First-principles data

With HSE06 on r2SCAN+rVV10 geometries, we obtain for a free-standing (011) film of 8 cation layers cut from polar orthorhombic (Pca21) HfO2 (polar axis c, with 1 × (O added as a peroxide) on each face per 37 Å² cell) (remark: not checked against measurements; includes the effect of the field from its faces' net charge; it may have no barrier to the lower form; only metastable) a surface excess energy per unit area relative to the parent crystal and gaseous O2 at 0 K, averaged over both sides of 1.834 J m-2 and an E_form from bulk monoclinic P21/c and free molecular O2 at 0 K of 603.8 meV per cation.
Calculations on the gas-phase reaction [LuMe3]2 → 2 LuMe3 with a collision-limit estimate on ωB97M-V//PBE0-D3(BJ) (remark: not checked against measurements) yield a log10 of the upper-bound first-order rate constant (s⁻¹) in the high-pressure limit at 200 °C of -5.7, a log10 of the upper-bound first-order rate constant (s⁻¹) in the high-pressure limit at 300 °C of -1.4 and a log10 of the upper-bound first-order rate constant (s⁻¹) in the high-pressure limit at 400 °C of 1.6.
Calculations on a 3-layer stack of MoSi2N4 in AbBcBbA BcCaCcB AbBcBbA stacking (sites labeled bottom to top, uppercase for anions and lowercase for cations) with LDA (remark: not checked against measurements) yield an E_VBM − E_vac (top side) of -5.534 eV and an energy of the conduction band bottom with the top-side vacuum level set to zero of -3.950 eV.
With HSE06, we obtain for a complex of Si-site Sn and O-site N in alpha-quartz O2Si (P3221) (charge 0, spin 1/2, about C1 symmetry, nucleus: O with 2 Si at 1.61 Å, 3.01 Å from the atom with the most spin) a ¹⁷O Fermi contact term of -2.16 MHz, an anisotropic part b of the ¹⁷O hyperfine interaction (A∥ = a_iso + 2b) of -1.04 MHz, an eQV_zz/h at the ¹⁷O nucleus of -5.58 MHz, an EFG asymmetry parameter η of 0.14, a ∫(ρ↑ − ρ↓) dV over the atom's Voronoi cell of 0.005 electrons and a p-projected spin magnetization within the atom's PAW sphere of 0.004 electrons.